{"formula": "single Au atom adsorbed at the B step edge (triangular microfacet) of Re(0001)", "xc": "r²SCAN+rVV10", "adsorption energy difference between the foot of the step and the terrace (step minus terrace, negative if the step is favored) [eV]": -0.455}
{"formula": "single Ag adatom at a type-A step edge (square microfacet) of Cu(111)", "xc": "RPBE", "adsorption energy difference between the foot of the step and the terrace (step minus terrace, negative if the step is favored) [eV]": -0.315}
{"formula": "single Fe atom adsorbed at the B step edge (triangular microfacet) of Pd(111)", "xc": "RPBE", "remark": "the adatom is metastable, as it's lower once it enters or rearranges the surface; the slab's magnetism may be an artefact", "adsorption energy difference between the foot of the step and the terrace (step minus terrace, negative if the step is favored) [eV]": -0.774}
{"formula": "single Ag adatom at a type-A step edge (square microfacet) of Au(111)", "xc": "DFT-PBEsol", "adsorption energy difference between the foot of the step and the terrace (step minus terrace, negative if the step is favored) [eV]": -0.638}
{"formula": "a single Mg adatom at an A step (with a square microfacet) of Ni(111)", "xc": "RPBE", "adsorption energy difference between the foot of the step and the terrace (step minus terrace, negative if the step is favored) [eV]": -0.639}
{"formula": "isolated Cr adatom at a close-packed step edge of Al(100)", "xc": "r²SCAN+rVV10", "adsorption energy difference between the foot of the step and the terrace (step minus terrace, negative if the step is favored) [eV]": -0.382}
{"formula": "isolated Zr adatom at a close-packed step edge of Mo(110)", "xc": "RPBE", "adsorption energy difference between the foot of the step and the terrace (step minus terrace, negative if the step is favored) [eV]": -0.899}
{"formula": "isolated Co adatom at a close-packed step edge of Ta(110)", "xc": "r²SCAN+rVV10", "remark": "functionals disagree on its spin; the slab's magnetism may be an artefact", "adsorption energy difference between the foot of the step and the terrace (step minus terrace, negative if the step is favored) [eV]": -0.546}
{"formula": "single Ni adatom at a type-A step edge (square microfacet) of Rh(111)", "xc": "DFT-PBEsol", "adsorption energy difference between the foot of the step and the terrace (step minus terrace, negative if the step is favored) [eV]": -1.040}